BiThTe [P4/nmm] | DFT-r2SCAN | ρ$_{calc}$ 9.97 g cm⁻³ | energy relative to the most stable decomposition products -28 meV per atom | cohesive energy (E$_{coh}$) 4.57 eV/atom | DOS(E$_F$) 0.423 per eV per atom
Ca$_5$Ni$_9$Si$_4$ [#166] | DFT-r2SCAN | ρ$_{calc}$ 5.19 g cm⁻³ | energy relative to the most stable decomposition products 40 meV per atom | cohesive energy (E$_{coh}$) 4.40 eV/atom | DOS(E$_F$) 0.33 per eV per atom